crystal & space group & system & functional & remark & result \\
\hline
hexagonal Y3Rh3In2 & P63/mcm, #193 & neutral vacant Y site, 32 atoms/cell & HSE12s & - & density of states within about 0.4 eV of the Fermi level 0.506 states/eV per atom \\
cubic Ti6Pt7Al16 & Fm-3m, #225 & Pb substituting for Al (13-fold site), 1/16 substitution & r²SCAN & - & density of states within about 0.4 eV of the Fermi level 0.303 states/eV per atom \\
Ba8AuN2 & C2/m & Sr substituting for Ba (6-fold site), 4.17% Sr & HSE & - & density of states within about 0.4 eV of the Fermi level 0.694 states/eV per atom \\
tetragonal MoInO4 & I41md, #109 & - & BEEF-vdW & - & density of states within about 0.4 eV of the Fermi level 0.344 states/eV per atom; spin polarisation near the Fermi level 66.41 %; largest spin moment on one atom 0.876 μB \\
CuGe3As4 & Pmn21 & Sb substituting for As (site 1 of 3), 1 in 16 & HSE & - & density of states within about 0.4 eV of the Fermi level 0.146 states/eV per atom \\
La2Y4Li5Ag & I4/mmm & - & r²SCAN & - & density of states within about 0.4 eV of the Fermi level 1.049 states/eV per atom; energy of mixing from LaY2Ag3 and LaY2Li3 in the P4/mmm structure -15.83 meV/atom \\
tetragonal Mg2Ir5B2Ge & P4/mbm, #127 & Ga substituting for B, 1/8 substitution & HSE & - & density of states within about 0.4 eV of the Fermi level 0.120 states/eV per atom \\
trigonal Sr3TaTi2O9 & P-3m1, #164 & neutral Sr-on-Ti antisite defect, 45 atoms/cell & GGA-PBEsol & - & density of states within about 0.4 eV of the Fermi level 0.140 states/eV per atom \\
hexagonal zirconium(II) oxide & - & Cu substituting for Zr (6-fold site), 1/18 substitution & HISS & - & density of states within about 0.4 eV of the Fermi level 0.183 states/eV per atom \\
tetragonal Ru2Al3 & I4/mmm, #139 & - & optB88-vdW & - & density of states within about 0.4 eV of the Fermi level 0.336 states/eV per atom \\
monoclinic Mo2Ir3Pt3 & Pm, #6 & - & OFR2 & - & density of states within about 0.4 eV of the Fermi level 0.985 states/eV per atom; energy of mixing from MoIr3 and MoPt3 in the P63/mmc structure 68.63 meV/atom \\
orthorhombic ScCuGa2 & Cmcm, #63 & Au substituting for Cu, 1/8 substitution & r2SCAN+SOC & - & density of states within about 0.4 eV of the Fermi level 0.367 states/eV per atom \\
tetragonal Ti3Pd5 & P4/mmm, #123 & Zr substituting for Ti (next to 9 Pd and 5 Ti), 1/12 substitution & r²SCAN & - & density of states within about 0.4 eV of the Fermi level 0.679 states/eV per atom \\
hexagonal Hf4CrN3 & P63/mmc, #194 & Ti substituting for Hf (3-fold site), 12.5% Ti-doped & WC & - & density of states within about 0.4 eV of the Fermi level 0.517 states/eV per atom; spin polarisation near the Fermi level 4.17 %; net spin moment of the cell 4.867 μB; largest spin moment on one atom 2.496 μB \\
rhombohedral CuNi2Au3Ag3In6 & R3, #146 & - & GAM & - & density of states within about 0.4 eV of the Fermi level 0.407 states/eV per atom \\
ZrTaIr6 & P4/mmm & neutral Zr-on-Ta antisite, 32-atom cell & r²SCAN & - & density of states within about 0.4 eV of the Fermi level 0.551 states/eV per atom \\
trigonal Nb3Si5C8 & P3m1, #156 & Sb substituting for Si (site 5 of 5), 6.67% Sb-doped & r²SCAN & - & density of states within about 0.4 eV of the Fermi level 0.336 states/eV per atom \\
Y4SiSb2 & I-42d & - & r2SCAN-L & - & density of states within about 0.4 eV of the Fermi level 0.811 states/eV per atom \\
cubic Mn8N & Fm-3m, #225 & - & GGA-PBEsol & doubtful & density of states within about 0.4 eV of the Fermi level 1.014 states/eV per atom; spin polarisation near the Fermi level -15.33 %; largest spin moment on one atom 2.058 μB \\
YGa5Al & P4/mmm & Ca substituting for Y, 16.7% Ca & HSE & doubtful: the k-mesh, or the interpolation on it, may be too coarse & density of states within about 0.4 eV of the Fermi level 0.301 states/eV per atom \\
MgPdGa & P-6m2 & neutral Mg-on-Ga antisite, 36-atom cell & GGA-PBEsol & - & density of states within about 0.4 eV of the Fermi level 0.314 states/eV per atom \\
monoclinic CoNi3Ge4 & Pm, #6 & - & r²SCAN & - & density of states within about 0.4 eV of the Fermi level 0.329 states/eV per atom \\
Ru2CoAl3 & P-3m1 & Ag substituting for Ru, 1 in 12 & r²SCAN & - & density of states within about 0.4 eV of the Fermi level 0.526 states/eV per atom \\
HfGa2-type TiAl2 & - & Cr substituting for Al (next to 8 Al and 4 Ti), 1/16 substitution & HLE17 & - & density of states within about 0.4 eV of the Fermi level 0.551 states/eV per atom \\
cubic TaRhCo4 & F-43m, #216 & Cu substituting for Co, 1/16 substitution & GGA-PBEsol & - & density of states within about 0.4 eV of the Fermi level 1.322 states/eV per atom; spin polarisation near the Fermi level -49.26 %; net spin moment of the cell 19.57 μB; largest spin moment on one atom 1.286 μB \\
Ge9C & R3m & Ga substituting for Ge (site 8 of 9), 1 in 36 & vdW-DF3-opt2 & - & density of states within about 0.4 eV of the Fermi level 0.117 states/eV per atom \\
Pt2CuIn & I4/mmm & neutral Cu vacancy, 32-atom cell & r²SCAN & - & density of states within about 0.4 eV of the Fermi level 0.301 states/eV per atom \\
tetragonal Co4Fe3Ni & P-4m2, #115 & - & HSE12s & - & density of states within about 0.4 eV of the Fermi level 0.414 states/eV per atom; spin polarisation near the Fermi level -51.35 %; largest spin moment on one atom 3.315 μB \\
Mg12In3Ga & P4/mmm & - & GGA-PBEsol & doubtful & density of states within about 0.4 eV of the Fermi level 0.384 states/eV per atom \\
tetragonal Ca2Pt3InGa4 & P-4m2, #115 & - & GGA-PBEsol & - & density of states within about 0.4 eV of the Fermi level 0.446 states/eV per atom \\
Zr4Ni3PdBi4 & Fmm2 & - & r2SCAN+D3(BJ) & - & density of states within about 0.4 eV of the Fermi level 0.622 states/eV per atom \\
triclinic Ta4VMoC4 & P-1, #2 & - & HSE & - & density of states within about 0.4 eV of the Fermi level 0.458 states/eV per atom \\